compound & symmetry & method & near-Fermi-level density of states (DOS, window half-width ≈ 0.2 eV) [states/eV per atom] & Voigt–Reuss–Hill shear modulus [GPa] & isotropic Young's modulus in the Voigt–Reuss–Hill (VRH) scheme [GPa] & elastic tensor component C11 [GPa] & elastic tensor component C12 [GPa] & elastic tensor component C13 [GPa] \\
\hline
V2WB6 & R-3m & PBEsol & 0.456 & 220.2 & 536.0 & 663.6 & 150.1 & 184.9 \\